DFT results

Calculations on the point defect Na_Ga in zincblende AsGa (M_tot = 0 μ_B at q = 0, M_tot = 1 μ_B at q = -1) with DD-r2SCAN (remark: the spin is unsure; may be a broken-symmetry spin state; such values missed their lab check) yield a vertical PL energy, conduction band electron captured by the defect at q = 0 of 0.95 eV and a vertical photoionisation energy for hole release from charge state 0 of 0.39 eV.
With HISS, we obtain for the V_O-Li_Ga complex in monoclinic Ga2O3 (Ga site with 4 O neighbours at a mean 1.84 Å and O site with 3 Ga neighbours at a mean 1.91 Å, magnetic moment 1 μ_B at q = +1 and 0 μ_B at q = 0) (remark: such values missed their lab check) a vertical PL energy, conduction band electron captured by the defect at q = +1 of 2.29 eV and a vertical optical ionization energy, electron to the conduction band, initial charge state 0 of 5.18 eV.